Simulation summary

- amorphous SiO₂ with a surface Si-CH₃ density of 4.1 nm⁻², Hf atom (in Cl3Hf; bonded to 3 Cl, and to O of the surface) of reacted HfCl4 (split into Cl3Hf (on O) and Cl (on Si)), 0.69 nm⁻² coverage: r2SCAN+rVV10 (remark: one small patch, and a learned potential made the glass; other products may be lower) smallest bond length d(Hf–Cl) 2.31 angstrom, longest Hf-Cl bond distance 2.33 angstrom, bond length between adsorbate Hf and surface O 1.89 angstrom, perpendicular height above the outermost heavy atom of the adsorbate-free substrate 1.4 angstrom
- NH₂- and H-passivated Si(100)-2×1 (one of each per dimer, NH₂ lining one side of the row and H the other), Hf atom (in Cl3Hf; bonded to 3 Cl, and to 2 N of the surface) of the adsorbed product of the step N-H* + HfCl4 → N-HfCl3* + HCl, 0.85 nm⁻² coverage: r2SCAN+rVV10 (remark: the product may have lower forms) smallest bond length d(Hf–Cl) 2.33 angstrom, longest Hf-Cl bond distance 2.41 angstrom, minimum Hf–N bond distance to the substrate 2.00 angstrom, longest Hf–N bond length to the surface 2.35 angstrom, perpendicular height above the outermost heavy atom of the adsorbate-free substrate 1.0 angstrom
- bare, unpassivated (101) surface of the anatase polymorph of TiO₂, Hf atom (in Cl3Hf; bonded to 3 Cl, and to 3 O of the surface) of the adsorbed product of the step HfCl4 → HfCl3* + Cl*, 0.86 nm⁻² coverage: r2SCAN+rVV10 (remark: the product may have lower forms) smallest bond length d(Hf–Cl) 2.34 angstrom, longest Hf-Cl bond distance 2.61 angstrom, minimum Hf–O bond distance to the substrate 2.02 angstrom, longest Hf–O bond length to the surface 2.27 angstrom, perpendicular height above the outermost heavy atom of the adsorbate-free substrate 1.1 angstrom
- pristine iridium (111) substrate, Hf atom (in Cl3Hf; bonded to 3 Cl, and to 3 Ir of the surface) of the adsorbed product of the step HfCl4 → HfCl3* + Cl*, 0.98 nm⁻² coverage: r2SCAN+rVV10 (remark: the product may have lower forms) smallest bond length d(Hf–Cl) 2.33 angstrom, longest Hf-Cl bond distance 2.41 angstrom, minimum Hf–Ir bond distance to the substrate 2.60 angstrom, longest Hf–Ir bond length to the surface 3.15 angstrom, perpendicular height above the outermost heavy atom of the adsorbate-free substrate 2.4 angstrom
- bare, unpassivated (110) GaAs, Hf atom (bonded to 4 Cl, and to 2 As and Ga of the surface) of intact adsorbed HfCl4, 0.74 nm⁻² coverage: r2SCAN+rVV10 smallest bond length d(Hf–Cl) 2.31 angstrom, longest Hf-Cl bond distance 2.52 angstrom, bond length between adsorbate Hf and surface As 2.96 angstrom, bond length between adsorbate Hf and surface Ga 3.21 angstrom, perpendicular height above the outermost heavy atom of the adsorbate-free substrate 2.1 angstrom
- bare (0001) surface of α-Al₂O₃, Hf atom (in Cl2Hf; bonded to 2 Cl, and to 4 O of the surface) of the adsorbed product of the step HfCl3* → HfCl2* + Cl* (earlier: HfCl4 dissociates at its bond to Cl), 0.73 nm⁻² coverage: r2SCAN+rVV10 (remark: the product may have lower forms) smallest bond length d(Hf–Cl) 2.52 angstrom, longest Hf-Cl bond distance 2.56 angstrom, minimum Hf–O bond distance to the substrate 1.91 angstrom, longest Hf–O bond length to the surface 2.22 angstrom, perpendicular height above the outermost heavy atom of the adsorbate-free substrate 1.4 angstrom
- bare, unpassivated (100) TiN, Hf atom (in Cl3Hf; bonded to 3 Cl, and to N of the surface) of the adsorbed product of the step HfCl4 → HfCl3* + Cl*, 0.86 nm⁻² coverage: r2SCAN+rVV10 (remark: the program warned about the relaxation's electronic state; the product may have lower forms) smallest bond length d(Hf–Cl) 2.36 angstrom, longest Hf-Cl bond distance 2.39 angstrom, bond length between adsorbate Hf and surface N 2.02 angstrom, perpendicular height above the outermost heavy atom of the adsorbate-free substrate 2.1 angstrom
- AlN(0001) with 0.75 ML NH₂ and 0.25 ML NH₃ together capping every top Al atom, Hf atom (bonded to 4 Cl, and to 3 N of the surface) of intact adsorbed HfCl4, 1.00 nm⁻² coverage: r2SCAN+rVV10 (remark: the slab has an unscreened polarization field) smallest bond length d(Hf–Cl) 2.48 angstrom, longest Hf-Cl bond distance 2.51 angstrom, minimum Hf–N bond distance to the substrate 2.29 angstrom, longest Hf–N bond length to the surface 2.44 angstrom, perpendicular height above the outermost heavy atom of the adsorbate-free substrate 1.6 angstrom
- Ru(0001) surface with a 1/4 ML p(2×2) oxygen adlayer in hcp hollow sites, Hf atom (in Cl3Hf; bonded to 3 Cl, and to O and Ru of the surface) of the adsorbed product of the step HfCl4 → HfCl3* + Cl*, 0.99 nm⁻² coverage: r2SCAN+rVV10 (remark: the product may have lower forms) smallest bond length d(Hf–Cl) 2.35 angstrom, longest Hf-Cl bond distance 2.51 angstrom, bond length between adsorbate Hf and surface O 1.93 angstrom, bond length between adsorbate Hf and surface Ru 2.74 angstrom, perpendicular height above the outermost heavy atom of the adsorbate-free substrate 1.3 angstrom
- GaN(0001), with OH on three in four of the top Ga atoms and H2O on the rest, Hf atom (in Cl3Hf; bonded to 3 Cl, and to 3 O of the surface) of the adsorbed product of the step O-H* + HfCl4 → O-HfCl3* + HCl, coverage 0.95 per nm²: r2SCAN+rVV10 (remark: the slab has an unscreened polarization field; the surface is metastable, as it has a lower form; the product may have lower forms) smallest bond length d(Hf–Cl) 2.34 angstrom, longest Hf-Cl bond distance 2.42 angstrom, minimum Hf–O bond distance to the substrate 2.13 angstrom, longest Hf–O bond length to the surface 2.21 angstrom, perpendicular height above the outermost heavy atom of the adsorbate-free substrate 1.4 angstrom
- pristine tungsten (110) substrate, Hf atom (bonded to 4 Cl, and to 4 W of the surface) of intact adsorbed HfCl4, 0.88 nm⁻² coverage: r2SCAN+rVV10 smallest bond length d(Hf–Cl) 2.34 angstrom, longest Hf-Cl bond distance 2.53 angstrom, minimum Hf–W bond distance to the substrate 2.76 angstrom, longest Hf–W bond length to the surface 3.23 angstrom, perpendicular height above the outermost heavy atom of the adsorbate-free substrate 2.4 angstrom